formula; system; method; remark; result
OH-terminated α-cristobalite SiO2(101), 4.9 single SiOH/nm²; "reaction O-WCl4* + Si2H6 → O-WHCl3* + SiH2(SiH3)Cl (ligand swap with a co-reactant; following O-H* + WCl5 → O-WCl4* + HCl; the grafted W is bonded to one O and one OH of the surface), 1.63 nm² cell"; rev-vdW-DF2//r²SCAN+rVV10; "not checked against measurements; the reference surface relaxed to a lower form"; "precursor-state adsorption energy before reaction (negative = bound) -0.33 eV; reaction energy after desorption of the gaseous product, relative to the separated reactants 0.40 eV; reaction energy at the most stable site found, from separated reactants to separated products 0.36 eV; energy of the adsorbed products relative to the separated reactants, before desorption -0.10 eV; E_des of the gaseous product 0.50 eV"
otherwise Cl-passivated Ge(001)-2×1 surface; reaction SiHCl3(g) → SiCl3* + H* (dissociative adsorption) at the two atoms of one dimer (bare Ge and bare Ge), 2.56 nm² cell; r²SCAN+rVV10; not checked against measurements; "precursor-state adsorption energy before reaction (negative = bound) -0.68 eV; E_rxn (product vs. separated reactants) -1.61 eV"